Calculations on Zr4Os (I4/m) with the Boltzmann equation for a metal (on r²SCAN's electron-phonon coupling, with PBEsol's spin-orbit correction) yield an electron MFP at 300 K (r²SCAN, incl. SOC correction if any) of 2.2 nm, a ρph(300 K) from r2SCAN with any SOC correction of 57.68 μΩ-cm, a ρ(300 K) for 8 nm × 8 nm wire (r2SCAN, SOC-corrected where applicable) of 48.2 μΩ-cm, a Drude momentum relaxation time of electrons at 300 K in r2SCAN, with any spin-orbit coupling correction included of 5.2 fs, a resistivity anisotropy ρ_max/ρ_min of 1.81 and a ρel-ph (T = 300 K, lowest-resistivity direction) of 40.53 μΩ-cm.
With the Boltzmann equation for a metal (on r²SCAN's electron-phonon coupling, with PBEsol's spin-orbit correction), we obtain for orthorhombic In4IrCa (Pmma, orthorhombic) an electron MFP at 300 K (r²SCAN, incl. SOC correction if any) of 14.6 nm, a ρph(300 K) from r2SCAN with any SOC correction of 23.43 μΩ-cm, a ρ(300 K) for 8 nm × 8 nm wire (r2SCAN, SOC-corrected where applicable) of 31.4 μΩ-cm, a Drude momentum relaxation time of electrons at 300 K in r2SCAN, with any spin-orbit coupling correction included of 19.1 fs, a resistivity anisotropy ρ_max/ρ_min of 2.79 and a ρel-ph (T = 300 K, lowest-resistivity direction) of 14.62 μΩ-cm.
With phonons alone in r²SCAN, at 300 K, we obtain for orthorhombic Rh2V (Pnma, orthorhombic) an electron MFP at 300 K (r²SCAN, incl. SOC correction if any) of 2.2 nm and an electron-phonon resistivity ρe-ph at T = 300 K of 75.77 μΩ-cm.
Calculations on tetragonal SnZn2Ni5 (I4/mmm, tetragonal) with the Boltzmann equation for a metal (on r²SCAN's electron-phonon coupling, with PBEsol's spin-orbit correction) yield an electron MFP at 300 K (r²SCAN, incl. SOC correction if any) of 11.3 nm, a ρph(300 K) from r2SCAN with any SOC correction of 9.58 μΩ-cm, a ρ(300 K) for 8 nm × 8 nm wire (r2SCAN, SOC-corrected where applicable) of 16.6 μΩ-cm, a Drude transport lifetime τtr at T = 300 K of 21.9 fs, a resistivity along the most resistive direction divided by that along the least resistive (r²SCAN, any spin-orbit correction included) of 1.54 and a phonon-limited resistivity at 300 K along the most conductive direction (r2SCAN, with any spin-orbit correction) of 7.33 μΩ-cm.
With phonons alone in r²SCAN, at 300 K, we obtain for hexagonal Sc5Si3 (P6_3/mcm, hexagonal) an electron MFP at 300 K (r²SCAN, incl. SOC correction if any) of 3.6 nm and a ρph(300 K) from r2SCAN with any SOC correction of 95.01 μΩ-cm.
Calculations on YPd4As2 (P42/mnm) with phonons alone in r²SCAN, at 300 K yield an electron MFP at 300 K (r²SCAN, incl. SOC correction if any) of 3.6 nm and an electron-phonon resistivity ρe-ph at T = 300 K of 51.01 μΩ-cm.
With phonons alone in r²SCAN, at 300 K, we obtain for eta-Al2NiTi3N an electron MFP at 300 K (r²SCAN, incl. SOC correction if any) of 6.4 nm and a ρph(300 K) from r2SCAN with any SOC correction of 69.31 μΩ-cm.
Calculations on rhombohedral In2Ir2Mg3 (R-3m, rhombohedral) with the Boltzmann equation for a metal (on r²SCAN's electron-phonon coupling, with PBEsol's spin-orbit correction) yield an electron MFP at 300 K (r²SCAN, incl. SOC correction if any) of 7.6 nm, an electron-phonon resistivity ρe-ph at T = 300 K of 24.13 μΩ-cm, a ρ(300 K) for 8 nm × 8 nm wire (r2SCAN, SOC-corrected where applicable) of 30.8 μΩ-cm, a Drude momentum relaxation time of electrons at 300 K in r2SCAN, with any spin-orbit coupling correction included of 9.5 fs, a resistivity along the most resistive direction divided by that along the least resistive (r²SCAN, any spin-orbit correction included) of 4.55 and a phonon-limited resistivity at 300 K along the most conductive direction (r2SCAN, with any spin-orbit correction) of 17.85 μΩ-cm.